DFT results

* Cs2TeS4 [C2/m, monoclinic]: r²SCAN+rVV10 volume 32.1 Å³ per atom
* palladium gold oxide PdAuO2 [C2/m, monoclinic]: r²SCAN+rVV10 volume 13.7 Å³ per atom